Calculated properties

With rev-vdW-DF2, we obtain for the (112̄0) surface plane of Ti-Au-Al compound TiAuAl (P6̄m2) (thickness t = 8.7 Å) a density of states within about 0.2 eV of the Fermi level of 1.160 states/eV per atom. Calculations on a (101̄0) slab of Zr-Co-Ni-Al compound Zr₃CoNi₂Al₃ (approximately 12 Å thick, indexed in the ordered unit cell, with Pt on the outermost Ni sites) with r2SCAN meta-GGA yield a density of states within about 0.2 eV of the Fermi level of 0.713 states/eV per atom. With DFT (PBEsol), we obtain for Ta3VW4 (P4/mmm) a density of states within about 0.2 eV of the Fermi level of 0.727 states/eV per atom, a shear modulus (Hill average) of 75.22 GPa, a Young's modulus (Hill average) of 206.0 GPa, an elastic constant C11 of 387.4 GPa, an elastic constant C12 of 191.7 GPa and an elastic constant C13 of 202.0 GPa. Calculations on the (100) surface plane of Au-Ag-Zn compound Au₆Ag₂Zn₃ (C2/m) (thickness t = 9.2 Å) with optB88-vdW (remark: doubtful) yield a density of states within about 0.2 eV of the Fermi level of 0.353 states/eV per atom.